formula  symmetry  theory  remark  formation energy [eV/atom]
orthorhombic Mg2AsSb3  Cmc21, No. 36  SCAN  doubtful: it includes the strain energy of another functional's geometry  -0.05